First-principles data

When the (11-20) face of AgCuAl2O4 [P-6m2, hexagonal] (4.4 Å thin film) is calculated with vdW-DF-cx, the surface energy is 1.88 J/m2.
When the point defect Au(Pt) in AuCd-type MoPt (with 25% gold) is calculated with DFT-PBE (remark: doubtful: the average over energy may be far from the value at the Fermi level itself, and can even change the other way), the density of states within about 0.4 eV of the Fermi level is 0.711 states/eV per atom.
When the (111) surface of cubic SrF2 [Fm-3m] (16.6 Å film) is calculated with HSE06@PBE, the theoretical smallest direct gap is 8.549 eV.
When the point defect Zr(V)× in C15 ZrV2 (periodic cell with 24 atoms) is calculated with AM05, the density of states within about 0.4 eV of the Fermi level is 1.752 states/eV per atom.